Calculated properties

Formula  Symmetry  System  expt.  Method  Remark  Result
TaW  Cmm2  -  -  DFT-PBEsol  -  room-temperature resistivity 8 micro-ohm cm
zincblende zinc selenide  -  -  band gap 2.8 eV (bulk)  TASK  -  theoretical VBM–CBM gap 2.9 eV
Ti-Pd compound TiPd7  I4/mmm  under biaxial strain of +2.4% in the (100) plane  -  EAM (force field)  -  strain-induced change in total energy 4.867 meV atom⁻¹; average in-plane stress (tensile positive) 1.885 GPa
ScAgCuCd  F-43m  -  -  DFT (LDA)  -  density of states within about 0.2 eV of the Fermi energy 0.640 states/eV per atom; ⟨v_F⟩ 5.014 10⁵ m/s
BiSbSTeSe  Cm  -  -  SevenNet-0+D3(BJ) (machine-learned potential)  -  ΔH_f -0.3 eV/atom
BaCu2HfS4 (barium copper hafnium sulfide)  I222  +1.2% uniaxial strain parallel to [100]  -  DFT-PBEsol  without LO-TO splitting  highest Γ-point phonon frequency 362 1/cm
Mn3Si2Al  Cmmm  on the lattice of Mn3Ga2Al  -  DFT (LDA)  -  density of states within about 0.2 eV of the Fermi energy 0.677 states/eV per atom; near-E_F spin polarization -42.04 %; maximum local spin moment 2.162 μ_B
AlBAsSb  Pmm2  +3% uniaxial strain parallel to [001]  -  DFT-r2SCAN  -  atomic volume 21 Å³ per atom